Simulation summary

Compound & Space group & Case & Functional & Remark & Result \\
\hline
PbFI & - & sheet, +2% uniaxial strain in its plane, at right angles to a shortest lattice vector, other dimensions held & DFT-PBEsol & - & strain energy 1.388 meV atom⁻¹; in-plane uniaxial stress (+ tensile, − compressive) 0.907 N/m \\
kesterite-type ZnCu₂GeTe₄ & - & +0.5% [001] uniaxial strain & DFT-r2SCAN & - & strain energy 0.098 meV atom⁻¹; uniaxial stress (tension positive) 0.229 GPa \\
ZrHf₄N₄ & I4/m & (001) biaxial strain, ε = -0.5% & DFT-r2SCAN & - & strain energy 0.935 meV atom⁻¹; mean in-plane stress (negative in compression) -1.936 GPa \\
AgRh₇ & Fm3̄m & (001) biaxial strain, ε = +2.4% & PET-MAD-S 1.6 (machine-learned potential) & - & strain energy 15.26 meV atom⁻¹; mean in-plane stress (negative in compression) 6.902 GPa \\
phi-In₂Ag & I4/mcm & [001] axis strained by +1.5%, remaining dimensions unchanged & DFT-PBEsol & doubtful: the k-mesh, or the interpolation on it, may be too coarse & strain energy 0.796 meV atom⁻¹; uniaxial stress (tension positive) 1.437 GPa \\
Y4Co2Sn5 & C2/m & -1% biaxial strain in the (010) plane & SevenNet-0 (machine-learned potential) & - & strain energy 1.190 meV atom⁻¹; mean in-plane stress (negative in compression) -0.800 GPa \\
Cd₄MgS₄Te & R3m & -1.2% [0001] uniaxial strain & MACE-MPA-0 (machine-learned potential) & - & strain energy 0.638 meV atom⁻¹; uniaxial stress (tension positive) -0.611 GPa \\
GaIn₅P₆ & P3m1 & (0001) biaxial strain, ε = -1% & PET-OMat-S (machine-learned potential) & - & strain energy 2.188 meV atom⁻¹; mean in-plane stress (negative in compression) -1.373 GPa \\